Simulation summary

At the CHGNet 0.3.0 (machine-learned potential) level, In2GaAlAs4 (space group Pmm2) (+2.4% shear strain between [100] and [001]) shows a strain-induced change in total energy of 0.315 meV atom⁻¹ and a shear stress τ of 0.162 GPa. According to DFT-LDA, SbVC₂ (space group P6₃mc) has an average volume per atom of 13.5 A^3/atom. According to GGA-PBE, Ni₂TaSi (space group P4mm) has an average volume per atom of 12.9 A^3/atom. According to MACE-MPA-0 (machine-learned potential), SnGe (space group F-43m) has an average volume per atom of 28.5 A^3/atom. At the GGA-PBE level, TiGaAl2Sb4 (space group P-4m2) (remark: without LO-TO splitting) shows a maximum zone-center phonon frequency (no LO-TO splitting) of 309 1/cm. At the SevenNet-l3i5 (machine-learned potential) level, ScGaZnO4 (space group R3m) shows an E_f of -2.33 eV/atom. At the GGA-PBE level, AlBNP (space group P3m1) shows a static dielectric constant κ of 10.3. At the MACE-MPA-0 (machine-learned potential) level, HfTaSi4 (space group P2/c) shows a K0 of 184 GPa. At the r²SCAN level, La₂PdCoSi₄ (space group Amm2) shows a density of states within about 0.2 eV of the Fermi energy of 0.316 states/eV per atom. According to GGA-PBEsol, ZrWMo₄N₆ (space group P3m1) (2 GPa) has a calculated Eg of 0.00 eV. According to GGA-PBEsol, MgAg₆Cl₈ (space group Fm3̄m) ((110)-plane biaxial strain: +1.6%) has a ρ of 4.914 g/cm3, an average nearest-neighbour interatomic distance of 2.616 Å, a minimum first-shell coordination distance d_min of Cl of 2.518 Å, a largest Cl–ligand distance in the first coordination shell of 2.818 Å and a lattice strain perpendicular to the (110) planes of -2.219 %. At the GGA-PBE level, BaSrTi2O6 (space group P4/mmm) shows a calculated Eg of 1.87 eV. Measurements on Ba0.5Sr0.5TiO3 (alloy, Pm-3m) find an optical gap of 3.2 eV (film, spin-coated at 8000 rpm on Si(100), annealed 850 C, reflectance Tauc plot). According to revPBE, SrAg₂Al₂ (space group I4/mmm) has a lowest ω_opt(Γ) (< 0 if imaginary) of 36.79 1/cm. At the SevenNet-0 (machine-learned potential) level, Cd₂SSe (space group P6̄m2) ((0001)-plane biaxial strain: -1.2%) shows an average volume per atom of 22.3 A^3/atom. At the MACE-MPA-0 (machine-learned potential) level, Ti₆AlSiC₄ (space group P6̄m2) shows an average volume per atom of 12.4 A^3/atom. At the PW91 level, PbSi₃C₄ (space group Cm) shows a CBM effective mass of 0.46 m_0.